Simulation summary

We ran harmonic transition-state theory on rev-vdW-DF2 on HCOOH(ads) → COOH(ads) + H(ads) on Mo(321) at a PhEt precoverage of 1.2 nm⁻² (1.67 nm² cell, PhEt: ethylbenzene) (remark: this method missed its lab check on clean surfaces' barriers; any barrier to entering the layer is left out) and found that its log10 of the reaction probability per collision from the gas (300 °C, if the layer doesn't block it) is 0.0.
When the ligand redistribution NbF₅(g) + BBr₃(g) → NbBrF₄(g) + BBr₂F(g) is calculated with CCSD(T)//ωB97X-D3(BJ) (remark: not checked against measurements; its basis overbinds saddles with such heavy atoms, so the barrier is probably too low), the activation enthalpy at 298 K (from separated reactants, singlet path) is -6.6 kJ/mol.
When heavily B-doped diamond (Fd-3m, doping concentration 1.4 × 10²¹ cm⁻³, 0.781% of C lattice sites) (periodic dopants in the neutral charge state, lattice vectors of the r2SCAN-relaxed undoped host, spin-orbit effects omitted) is calculated with LAK on r2SCAN geometries (remark: not checked against measurements), the dopant scattering potential for holes (rms matrix element times cell volume, between states 0.76 Å⁻¹ apart and 0.51 eV from the band edge) is 22 eV Å³.
We ran HSEsol on the gallium-vacancy pair (GaZn–VZn) in wurtzite ZnO (P6₃mc, No. 186) (energetically preferred configuration in each charge state) (remark: not checked against measurements) and found that its lowest principal value of the elastic dipole (positive if it expands the crystal) (charge +1, Fermi level at the valence band top) is 3.0 eV, its middle principal value of the elastic dipole (positive if it expands the crystal) (charge +1, Fermi level at the valence band top) is 4.0 eV and its highest principal value of the elastic dipole (positive if it expands the crystal) (charge +1, Fermi level at the valence band top) is 4.1 eV.
When the ligand transfer F* + Ga(NMe2)3 → NMe2* + GaF(NMe2)2, which hands NMe2 to a top Ga atom (originally bonded to 3 F and 2 O) on fluorinated β-Ga2O3(010), with 11.6 F per nm² (1.37 nm² cell) is calculated with HSE06-D3(BJ)//r2SCAN+rVV10 (remark: not checked against measurements; the surface is metastable, as it has a lower form), the adsorption energy before reaction (negative if bound) is -3.70 eV, the reaction energy (from the separated reactants to the separated products) is -1.25 eV, the reaction energy (from the separated reactants to the adsorbed products, before desorption) is -3.58 eV and the desorption energy of the gaseous product is 2.33 eV.
When polar Pca2₁ HfO₂ containing Na on 6.25% of cation sites together with compensating O-site vacancies on 4.69% of O sites (unstressed, one Hf₃₀Na₂O₆₁ SQS, uniform polarization inversion, SA-type oxygen displacement across the cation planes, Pbcm structure on the path) is calculated with r2SCAN+rVV10 (remark: this method missed its lab check; real films switch at far lower fields), the intrinsic coercive field from the path's steepest slope (forward) is 23.3 MV/cm and the intrinsic coercive field from the path's steepest slope (backward) is 19.4 MV/cm.
When a C atom (bonded to 2 H, C and O) of intact adsorbed EtOH on bare β-Si3N4(10-10) (coverage 0.76 per nm²) is calculated with r2SCAN+rVV10 (remark: a bond of the surface opens), the bond length C-H is 1.09 Å, the bond length C-C is 1.50 Å, the bond length C-O is 1.51 Å and the height above the adsorbate-free surface's top heavy atom is 3.0 Å.
When an extra Y atom in porous organosilicate glass (SiCOH) with two methyl groups to three Si (charge +1, mean over cells) is calculated with r2SCAN+rVV10 on r2SCAN geometries (remark: not checked against measurements; the glass is a bond-switching model; a saddle is unconfirmed; a lower path may be missing), the barrier to migrate 10 Å from its lowest site is 5.08 eV.
When near-interfacial O_i defect in an a-HfO₂/a-In₃GaZn₂O₈ stack (4.3 Å from interface 2 in the amorphous In₃GaZn₂O₈ layer, with 2 In and 2 Zn nearest neighbors at charge +2 versus 3 In and 1 Zn at charge -2) is calculated with TASK (remark: one site in one model; a metastable level in HSE06; the glass itself may hold the carrier; includes a wider rearrangement of the stack; not converged with the cell's size; the same calculation in HSE06 missed its lab check), the transition level above valence band of amorphous In3GaZn2O8 (0/-1) is 0.64 eV and the transition level above valence band of amorphous In3GaZn2O8 (-1/-2) is 0.11 eV.
When the reaction Ru(acac)2(CO)2* + H* → Ru(acac)(CO)2* + Hacac* on Ru(10-15) precovered with 8.9 H per nm² (1.69 nm² cell, Hacac: acetylacetone (enol), acac: acetylacetonate) is calculated with harmonic transition-state theory on rev-vdW-DF2 (remark: this method missed its lab check on clean surfaces' barriers; DFT didn't follow the whole path; may be too fast, as any rise to the separated fragments isn't counted), the log10 of the forward rate constant in s⁻¹ (200 °C, per site at unit coverages) is 1.9, the log10 of the forward rate constant in s⁻¹ (300 °C, per site at unit coverages) is 4.0 and the log10 of the forward rate constant in s⁻¹ (400 °C, per site at unit coverages) is 5.5.
We ran r2SCAN on the yttrium-hydrogen pair (Y_Hf–Hᵢ) in zircon-type HfSiO₄ (net charge 0 e) and found that its Bader charge of O (one atom 1.3 Å from the defect's centre) is -1.49 e, its Bader charge of O (one atom 1.9 Å from the defect's centre) is -1.51 e, its Bader charge of O (one atom 2.0 Å from the defect's centre) is -1.51 e, its Bader charge of O (one atom 2.4 Å from the defect's centre) is -1.50 e, its Bader charge of O (one atom 2.7 Å from the defect's centre) is -1.51 e and its Bader charge of Si (one atom 2.9 Å from the defect's centre) is 3.18 e.
We ran PBEsol on substitutional Os (Ta site) at the 1/2⟨111⟩ dislocation of edge character in Ta (Im3̄m, No. 229) (b = 1/2⟨111⟩, ξ ∥ ⟨112⟩, (110) glide plane, defect repeated periodically every 8.0 Å along the line) and found that its distance from Os to its nearest atom (at the core) is 2.52 Å, its Löwdin charge of Os (at the core) is 0.25 e, its distance of its best site from the core's centre is 1.9 Å and its excess Voronoi volume of its best site in the clean core is -3.3 %.
We ran rev-vdW-DF2 on the reaction AlH2(N(CH3)3)* → AlH(N(CH3)3)* + H* on Al-terminated Ni2Al3(10-11) (remark: this method puts whole depositions too far uphill) and found that its reaction energy (each species adsorbed separately) is -0.09 eV.
We ran transition-state theory on PBEsol with r2SCAN+rVV10's prefactor on a Ge monomer on Mg(0001) (remark: the same calculation in r2SCAN+rVV10 missed its lab check on barriers; the prefactor is assumed, and may be tenfold off) and found that its rate per path of exchange with a surface atom (25 °C) is 1.9e+06 s⁻¹, its rate per path of exchange with a surface atom (100 °C) is 3.2e+07 s⁻¹, its rate per path of exchange with a surface atom (250 °C) is 8.2e+08 s⁻¹ and its rate per path of exchange with a surface atom (400 °C) is 5e+09 s⁻¹.
We ran rev-vdW-DF2 on adsorbed CH₃CH₂CH₂CH on Ir(100) and found that its net Bader charge on the adsorbate is -0.13 e, its work function change on adsorption (one adsorbate per 1.19 nm²) is -0.48 eV and its highest harmonic wavenumber of the adsorbate is 3012 cm-1.
When Ru substituting for Co at the Σ5 (310)[001] symmetric tilt grain boundary in fluorite CoSi2 (1.12 solute atoms per nm²) is calculated with r2SCAN + Landauer transport (remark: this method missed its lab check on pure metals' clean boundaries; a lower structure may exist; may not be converged), the specific resistance added to the clean boundary's is -0.010 fΩ m², the specific resistance is 2.35 fΩ m², the mean electron reflection probability is 65.1 % and the Landauer conductance per area is 0.2776 ×10¹⁵ S/m².
We ran G0W0@ωB97X-D3(BJ)//ωB97X-D3(BJ) on gaseous YF2 (name: yttrium difluoride) (remark: not checked against measurements) and found that its binding energy of occupied level 7 (counted from the highest, with levels of like energy grouped) is 33.9 eV, its binding energy of occupied level 8 (counted from the highest, with levels of like energy grouped) is 36.0 eV and its binding energy of occupied level 9 (counted from the highest, with levels of like energy grouped) is 36.5 eV.
We ran harmonic transition-state theory on RPBE//rev-vdW-DF2 on the reaction Ni(Me-amd)2* → Ni(Me-amd)* + Me-amd* on Ni(111) (Me-amd: N,N'-dimethylacetamidinate) (remark: the barrier may be too low, as DFT didn't follow the whole path) and found that its log10 of the backward rate constant in s⁻¹ (300 °C, per site at unit coverages) is 4.0 and its log10 of the reaction probability per collision from the gas (300 °C) is -14.4.
We ran PBEsol on HSE06 geometries on a substitutional indium impurity at the tin site (InSn) in rutile SnO₂ (P4₂/mnm, No. 136) (charge +1, spin 1, about C2v symmetry, nucleus: Sn with 6 O at 2.00 to 2.17 Å, 2.17 Å from the atom with the most spin, mean of 2 alike) (remark: not a gapped ground state in this method; the isotropic part lacks core polarization) and found that its isotropic ¹¹⁹Sn hyperfine coupling a is 74.6 MHz and its axial ¹¹⁹Sn hyperfine coupling b (A∥ = a + 2b) is 1.53 MHz.
We ran LAK with a full core hole on r2SCAN geometries on a hydroxyl's O at interstitial H (charge +1) in amorphous Ga-Zn-O with Ga:Zn = 1:1 (remark: such values missed their lab check; a learned potential made the glass; some sites include a lasting rearrangement of the glass) and found that its shift of the onset of the O K-edge absorption (relative to the same atom without the defect, highest of 32 sites) is 2.70 eV, its scatter (1σ) of the shift of the onset of the O K-edge absorption (over 32 sites) is 0.42 eV, its shift of the onset of the O K-edge absorption (relative to the same atom without the defect, mean over the 6 sites where it's bonded to 2 Ga) is 1.87 eV, its shift of the onset of the O K-edge absorption (relative to the same atom without the defect, mean over the 12 sites where it's bonded to 1 Ga and 1 Zn) is 1.66 eV, its shift of the onset of the O K-edge absorption (relative to the same atom without the defect, mean over the 9 sites where it's bonded to 1 Ga and 2 Zn) is 1.78 eV and its shift of the onset of the O K-edge absorption (relative to the same atom without the defect, mean over the 5 sites where it's bonded to 3 Zn) is 1.91 eV.
We ran DD-PBE0 on oxygen interstitial (O_i) in low-density amorphous InGaZnO₄, density 5.53 g/cc (site whose q = 0 optimized structure is a peroxide, cation distances 1.96 Å (Zn) and 2.13 Å (In) for one O, 2.18, 2.24 and 2.33 Å (all In) for the other, n-type limit with E_F at the CBM, ½O₂ reservoir) (remark: a learned potential made the glass; not checked against measurements, and a related check on crystals missed; a single hole may be bound too weakly; one site in one model; includes a lasting rearrangement of the glass) and found that its formation energy (charge -1) is -0.43 eV.
We ran r2SCAN on bromine-doped cubic-phase ZnS (F-43m) (Br on 3.12% of S sites, 8.0×10²⁰ Br atoms per cm³) (neutral dopants on a regular lattice, r2SCAN cell of the dopant-free crystal) (remark: the same calculation in HSE06 missed its lab check) and found that its change from spin-orbit coupling in the optical effective mass (undoped host with as many electrons in rigid bands) is 0.0 %.
When an O atom (bonded to 2 In and 1 Ga at 1.84 to 2.22 Å) in amorphous multicomponent oxide with In, Ga and Zn cations in a mole ratio of 3:2:1 (melt-quench model no. 6, without defects) is calculated with r2SCAN with semicore states (remark: such values missed their lab check; a learned potential made the glass), the quadrupole coupling C_Q of ¹⁷O is 5.51 MHz.
When a Ga atom (with a share of the trapped electrons; neighbours O at 1.83, 1.88 and 1.90 Å; nearest metal In at 2.95 Å; 2.68 Å from the defect) at an O vacancy holding one H (charge -1; as H on metal; the missing O was bonded to 4 In; nearest metals In at 2.1 Å, In at 2.2 Å, In at 2.3 Å, In at 2.4 Å and Ga at 2.7 Å) in amorphous In-Ga oxide (In:Ga = 2:1) is calculated with r2SCAN ΔSCF (remark: not checked against measurements; a learned potential made the glass; it may ionize in a larger cell; metals trap two of the electrons, and in HSE06 such forms are almost never as stable as charge +1; without the cell's charged background, about 0.2 eV higher per unit of positive charge), the core-level Ga 2p binding-energy shift (relative to its element's mean in the defect-free film) is -0.91 eV.